Computed values

r²SCAN+rVV10 gives riotintoite (Al(SO₄)(OH)·3H₂O) a per-atom electron population of the occupied Al(3p) states of 0.7, an occupied Al 3p band centre relative to the VBM of -4.99 eV, a per-atom electron population of the occupied H(1s) states of 0.4, an occupied H 1s band centre relative to the VBM of -6.88 eV, a per-atom electron population of the occupied S(3p) states of 1.2 and an occupied S 3p band centre relative to the VBM of -5.79 eV.